With HSE06, we obtain for a $\mathrm{N_{i}}$ center in β-Si$_3$N$_4$ (charge -2, spin 1/2, about C1 symmetry, nucleus: N with 3 Si at 1.69 to 1.74 Å, 4.23 Å from the atom with the most spin) (remark: this charge is never the stable one) an isotropic ¹⁴N hyperfine coupling a of 2.91 MHz, an axial ¹⁴N hyperfine coupling b (A∥ = a + 2b) of 1.04 MHz, a quadrupole coupling eQVzz/h of ¹⁴N of -2.29 MHz, a field-gradient asymmetry η of 0.43, a net spin on the atom (in its Voronoi cell) of 0.018 electrons and a net s spin on the atom (in its PAW sphere) of 0.001 electrons.